## SbAs$_9$Cl$_{26}$ in P1, No. 1, gap: HSE06, wavelength: 589, thickness: 500
r2SCAN with independent particles and HSE06's gap, at 589 nm results
n at 589 nm (for ħω < direct E$_g$): 2.18
birefringence Δn at 589 nm for a photon energy below the direct gap: 0.619

## CaTi$_2$O$_5$ in Pbam, No. 55, gap: own, wavelength: 589, thickness: 500
r2SCAN with independent particles and r2SCANh's gap, at 589 nm results
n at 589 nm (for ħω < direct E$_g$): 2.22
birefringence Δn at 589 nm for a photon energy below the direct gap: 0.199

## Ca$_7$(CN$_2$)$_3$F$_8$ in C2/m, No. 12, gap: own, wavelength: 589, thickness: 500
r2SCAN with independent particles and r2SCANh's gap, at 589 nm results
n at 589 nm (for ħω < direct E$_g$): 1.69
birefringence Δn at 589 nm for a photon energy below the direct gap: 0.342

## Mg$_6$TaO$_8$ in Cmme, No. 67, gap: G0W0, wavelength: 589, thickness: 500
r2SCAN with independent particles and G0W0's gap, at 589 nm results
n at 589 nm (for ħω < direct E$_g$): 1.86
birefringence Δn at 589 nm for a photon energy below the direct gap: 0.261

## TiSnO$_4$ in Pnc2, No. 30, gap: HSE06, wavelength: 589, thickness: 500
r2SCAN with independent particles and HSE06's gap, at 589 nm results
n at 589 nm (for ħω < direct E$_g$): 2.20
birefringence Δn at 589 nm for a photon energy below the direct gap: 0.106

## In5Ta5O4(CN2)F20 in P4/nmm, gap: HSE06, wavelength: 589, thickness: 500
r2SCAN with independent particles and HSE06's gap, at 589 nm results
n at 589 nm (for ħω < direct E$_g$): 1.77
birefringence Δn at 589 nm for a photon energy below the direct gap: 0.370

## Mg$_{13}$ZnSe$_{14}$ in P3m1, No. 156, gap: G0W0, wavelength: 589, thickness: 500
r2SCAN with independent particles and G0W0's gap, at 589 nm results
n at 589 nm (for ħω < direct E$_g$): 2.44
birefringence Δn at 589 nm for a photon energy below the direct gap: 0.054

## La2Ti4O11 in P21, gap: HSE06, wavelength: 589, thickness: 500
r2SCAN with independent particles and HSE06's gap, at 589 nm results
n at 589 nm (for ħω < direct E$_g$): 2.43
birefringence Δn at 589 nm for a photon energy below the direct gap: 0.148